Simulation summary

| Compound | Symmetry | Functional | E_f [eV/atom] |
|---|---|---|---|
| Ir₅OsBaP₂ | #123 | r²SCAN | -0.52 |
| YNi2Si2 | I4/mmm | PBE | -0.86 |
| CrRb₂Br₄ | #139 | r²SCAN+U | -1.56 |
| Pt₄Ti₃Sb₄ | #121 | r²SCAN | -0.88 |
| Au₄PdEu | #160 | r²SCAN | -0.55 |
| W4CoC2P2 | P-4m2 | r²SCAN | -0.10 |
| BiPb₂PdSr | #107 | r²SCAN | -0.47 |
| ScCm₃O₆ | #14 | r²SCAN | -3.54 |